DFT results

crystal  symmetry  system  theory  remark  result
orthorhombic Co₆Cu₂AgAl₆  Fmmm  -  r²SCAN  -  electronic DOS in a window of about ±0.4 eV centered on the Fermi energy 0.582 states/eV per atom; spin polarisation near the Fermi level -51.50 %; largest local magnetic moment (spin contribution) 1.491 μB
(100) monoclinic Tl₃In₂I₅ surface  C2/m  14.0 Å thick film  r²SCAN  doubtful: the cells may differ in a second way, such as a distortion that only some of them made, so their differences needn't come from the stated change  calculated Eg 2.3 eV